Calculated properties

Within r2SCAN+SOC, electrons in Rh$_{2}$MoO$_{6}$ (No. 136) (remark: The undoped crystal's own electrons and holes change the coefficient by 10 μV/K or more up to 10²¹ per cm³ at 300 K, up to 10²¹ at 600 K and up to 10²¹ at 900 K, and the second set's often at heavier doping and lower temperature too. Those values, of which some even have their sign reversed, hang on the overlap, and on giving electrons and holes the same relaxation time. r2SCAN can close a real gap. HSE06 gives these bands a gap of 0.63 eV) is found to have a peak thermoelectric power factor per relaxation time at 300 K of 1.1 ×10¹⁰ W/(m K² s), a peak thermoelectric power factor per relaxation time at 600 K of 5.7 ×10¹⁰ W/(m K² s) and a peak thermoelectric power factor per relaxation time at 900 K of 10 ×10¹⁰ W/(m K² s).
Within r2SCAN+SOC, electrons in Sr$_{2}$BiScO$_{6}$ (No. 14) is found to have a peak thermoelectric power factor per relaxation time at 300 K of 9.3 ×10¹⁰ W/(m K² s), a peak thermoelectric power factor per relaxation time at 600 K of 27 ×10¹⁰ W/(m K² s) and a peak thermoelectric power factor per relaxation time at 900 K of 45 ×10¹⁰ W/(m K² s).
Electrons in stannite copper zinc germanium sulfide was studied in r2SCAN+SOC (remark: The undoped crystal's own electrons and holes change the coefficient by 10 μV/K or more up to 10¹⁸ per cm³ at 900 K, and the second set's often at heavier doping and lower temperature too. Those values hang on the gap, and on giving electrons and holes the same relaxation time. r2SCAN usually makes a gap too narrow. HSE06 gives these bands a gap of 1.64 eV), where its max. power factor/τ (Seebeck magnitude ≥ 100 μV/K, T = 300 K) equals 1.8 ×10¹⁰ W/(m K² s).
Within r2SCAN+SOC, electrons in CZTS (Cu$_{2}$ZnSnS$_{4}$) (No. 82) (remark: The undoped crystal's own electrons and holes change the coefficient by 10 μV/K or more up to 10¹⁸ per cm³ at 600 K and up to 10¹⁹ at 900 K, and the second set's often at heavier doping and lower temperature too. Those values hang on the gap, and on giving electrons and holes the same relaxation time. r2SCAN usually makes a gap too narrow. HSE06 gives these bands a gap of 1.32 eV) is found to have a peak thermoelectric power factor per relaxation time at 300 K of 4.1 ×10¹⁰ W/(m K² s), a peak thermoelectric power factor per relaxation time at 600 K of 13 ×10¹⁰ W/(m K² s) and a peak thermoelectric power factor per relaxation time at 900 K of 23 ×10¹⁰ W/(m K² s).
Holes in Ba$_{2}$OI$_{2}$ (No. 72) was studied in HSE06+SOC, where its peak thermoelectric power factor per relaxation time at 300 K equals 5.4 ×10¹⁰ W/(m K² s), its peak thermoelectric power factor per relaxation time at 600 K equals 13 ×10¹⁰ W/(m K² s) and its peak thermoelectric power factor per relaxation time at 900 K equals 18 ×10¹⁰ W/(m K² s).
Electrons in HfTi$_{2}$N$_{4}$ (No. 63) was studied in r2SCAN+SOC (remark: The undoped crystal's own electrons and holes change the coefficient by 10 μV/K or more up to 10²⁰ per cm³ at 300 K, up to 10²⁰ at 600 K and up to 10²¹ at 900 K, and the second set's often at heavier doping and lower temperature too. Those values, of which some even have their sign reversed, hang on the overlap, and on giving electrons and holes the same relaxation time. r2SCAN can close a real gap. HSE06 gives these bands no gap), where its peak thermoelectric power factor per relaxation time at 300 K equals 1.4 ×10¹⁰ W/(m K² s), its peak thermoelectric power factor per relaxation time at 600 K equals 4.3 ×10¹⁰ W/(m K² s) and its peak thermoelectric power factor per relaxation time at 900 K equals 7.9 ×10¹⁰ W/(m K² s).
Holes in hafnium trisulfide (HfS$_{3}$) (No. 63) was studied in HSE06+SOC, where its max. power factor/τ (Seebeck magnitude ≥ 100 μV/K, T = 300 K) equals 4.9 ×10¹⁰ W/(m K² s).
Within r2SCAN+SOC, holes in Ca2AgScTe4 (P2/m) (remark: The undoped crystal's own electrons and holes change the coefficient by 10 μV/K or more up to 10¹⁹ per cm³ at 600 K and up to 10²⁰ at 900 K, and the second set's often at heavier doping and lower temperature too. Those values, of which some even have their sign reversed, hang on the gap, and on giving electrons and holes the same relaxation time. r2SCAN usually makes a gap too narrow. HSE06 gives these bands a gap of 0.77 eV) is found to have a peak thermoelectric power factor per relaxation time at 300 K of 4.2 ×10¹⁰ W/(m K² s), a peak thermoelectric power factor per relaxation time at 600 K of 12 ×10¹⁰ W/(m K² s) and a peak thermoelectric power factor per relaxation time at 900 K of 21 ×10¹⁰ W/(m K² s).